Calculated properties

Compound, Symmetry, Case, Theory, Remark, Result
Co₄Pd, R3̄m, "(112̄0) face, d_slab = 7.6 Å", DFT-HSE06, doubtful: it includes the strain energy of another functional's geometry, E_surf 1.55 J m-2
GeSi₁₁, C222, "substitutional Bi impurity at the Ge site, 1 of 4 replaced", optB86b-vdW, doubtful: it includes the strain energy of another functional's geometry, substitutional energy 1.59 eV
Mn₂SnF₆, P3̄1m, "(112̄0) face, d_slab = 5.5 Å", r2SCAN+rVV10, -, ionization potential 5.66 eV
LiLuTe₂, P3̄m1, "(112̄0) face, d_slab = 6.3 Å", r2SCAN+D3(BJ)-ATM, -, electron affinity χ 3.67 eV
PbSnSeTe, R3̄m, "substitutional P impurity at the Te site (next to 6 Sn), 1 of 8 replaced", DFT-HSE06, "doubtful: the cells may differ in a second way, such as a distortion that only some of them made, so their differences needn't come from the stated change", calculated maximum gap around the Fermi energy 0.255 eV
PtB, -, "(112̄0)-oriented film, roughly 9 angstroms thick", vdW-DF2, -, mean density of states in a window of roughly ±0.2 eV centred on EF 0.277 states/eV per atom
Pd₈Au, I4/mmm, "(100) face, d_slab = 12.4 Å", DFT-r2SCAN, -, work function 4.75 eV
TiSi₂C₃, P3m1, "(112̄0) face, d_slab = 7.8 Å", DFT-r2SCAN, -, electron affinity χ 3.91 eV
Mg3La3PdAu2, P-62m, "(10-10) surface, 6.7 Å film", DFT-PBEsol, -, work function 2.88 eV
ScGe₂, C2/c, "neutral Ge vacancy (site 2 of 3), 48-site supercell, μ_Ge at the Ge-rich limit", r2SCAN+D3(BJ)-ATM, doubtful: it includes the strain energy of another functional's geometry, defect formation enthalpy ΔHf 1.41 eV
PdTl₂F₆, Fm3̄m, "(110) face, d_slab = 9.0 Å", DFT-HSE06, -, electron affinity χ 4.72 eV
Cd₂Hg₂SSe₃, Pm, -, DFT-HSE06, -, calculated maximum gap around the Fermi energy 0.646 eV; calculated electronic gap between occupied and empty levels 0.646 eV